According to GGA-PBEsol, a neutral Li vacancy in LiLuNiGe in F-43m (32-atom cell, from the pure elements) (remark: doubtful) has a defect formation enthalpy ΔHf of 0.10 eV.

At the r2SCAN meta-GGA level, LaRhSb2 in C2/m shows an average DOS within approximately ±0.4 eV of the Fermi level of 0.710 states/eV per atom.